Computed values

## trigonal Cd2HgS2Se (#156)
HSE06@PBE results
calculated band gap E_g: 0.94 eV